Calculated properties

At the r2SCAN meta-GGA level, Zr3CuAl5 in P-3m1 shows a ΔEf of -0.59 eV atom⁻¹.
According to HSE06+D3, monoclinic GaBr3 in P2_1/c has a ΔEf of -0.91 eV atom⁻¹. In experiments on GaBr3 (phase not stated), the formation enthalpy is -92.4 kcal/mol (298 K).
At the r²SCAN+rVV10 level, orthorhombic Cr2S2ICl in Pmm2 shows a ΔEf of -1.07 eV atom⁻¹.
According to r2SCAN meta-GGA, LiCa3NbN4 in I41/a has a ΔEf of -1.18 eV atom⁻¹.
At the r2SCAN meta-GGA level, NaZn4SbTe3 in P63mc shows a ΔEf of -0.48 eV atom⁻¹.
At the r²SCAN+rVV10 level, tetragonal K5Te3 in I4/m shows a ΔEf of -1.18 eV atom⁻¹.
According to r2SCAN meta-GGA, LaN3 in C2/m has a ΔEf of -0.69 eV atom⁻¹.
According to r2SCAN meta-GGA, tetragonal Tl4SnO4 in I4_1/a has a ΔEf of -0.95 eV atom⁻¹.
At the r2SCAN meta-GGA level, tetragonal NaCo2As2 in I4/mmm shows a ΔEf of -0.30 eV atom⁻¹.
At the r2SCAN meta-GGA level, rhombohedral CsTl4Pb3 in R-3m shows a ΔEf of -0.04 eV atom⁻¹.
According to r2SCAN meta-GGA, orthorhombic Rb2IrAs2 in Amm2 has a ΔEf of -0.41 eV atom⁻¹.
At the r2SCAN meta-GGA level, Sc2Ir3AgCd2 in P4/mmm shows a ΔEf of -0.54 eV atom⁻¹.